First-principles data

Crystal & Space group & System & Theory & Calculated band gap [eV] \\
\hline
Hf2S3Se & Cm & atomically thin sheet, 1-layer & PBE0@PBE & 2.50 \\